First-principles data

## BaMgSi₂ (Pnma, orthorhombic)
r2SCAN results
worst-axis ρ0λ: 183 ×10⁻¹⁶ Ω m²

## LaRh2As2 (P4/nmm)
r2SCAN results
worst-axis ρ0λ: 49.1 ×10⁻¹⁶ Ω m²

## Hf₂Zn₂In (P4/mbm, tetragonal)
r2SCAN results
worst-axis ρ0λ: 34.7 ×10⁻¹⁶ Ω m²

## YPd8In2 (C2/m)
r2SCAN results
worst-axis ρ0λ: 19.1 ×10⁻¹⁶ Ω m²

## MnCu₆Ge₂ (C2/m, monoclinic)
r2SCAN results
worst-axis ρ0λ: 18.9 ×10⁻¹⁶ Ω m²

## V₂MoO₆ (P4₂/mnm, tetragonal)
r²SCAN+U results
worst-axis ρ0λ: 41.1 ×10⁻¹⁶ Ω m²
current spin polarisation P: 100 %

## La2ScPt4Zn3 (P-4m2)
r2SCAN results
worst-axis ρ0λ: 31.4 ×10⁻¹⁶ Ω m²

## La₅IrGa₂ (Pbam, orthorhombic)
r2SCAN results
worst-axis ρ0λ: 34.2 ×10⁻¹⁶ Ω m²

## CaMg4Pt2 (P42/mnm)
r2SCAN results
worst-axis ρ0λ: 16.6 ×10⁻¹⁶ Ω m²

## La₃PdAg₂In₃ (P6̄2m, hexagonal)
r2SCAN results
worst-axis ρ0λ: 30.3 ×10⁻¹⁶ Ω m²

## rutile-type TaO₂
r2SCAN results
worst-axis ρ0λ: 22.7 ×10⁻¹⁶ Ω m²

## Pt₃Cu₃Al₂ (Pmmm, orthorhombic)
r2SCAN results
worst-axis ρ0λ: 22.7 ×10⁻¹⁶ Ω m²

## Ba₂RhPtIn₆ (Immm, orthorhombic)
r2SCAN results
worst-axis ρ0λ: 37.4 ×10⁻¹⁶ Ω m²

## CeNi2As2 (I4/mmm)
r2SCAN results
worst-axis ρ0λ: 26.4 ×10⁻¹⁶ Ω m²

## BaRhSb₂ (Cmcm, orthorhombic)
r²SCAN+rVV10 results
worst-axis ρ0λ: 38.1 ×10⁻¹⁶ Ω m²

## Ni₆Zn₅Ge (Cmmm, orthorhombic)
r2SCAN results
worst-axis ρ0λ: 12.7 ×10⁻¹⁶ Ω m²